DFT results

| Compound | Space group | Functional | Mean atomic volume [Å³ per atom] |
|---|---|---|---|
| CrCs2OF3 | P21/m, no. 11 | r2SCAN+rVV10 | 18.5 |
| CoPrSi3 | I4mm, no. 107 | GGA-PBE | 16.6 |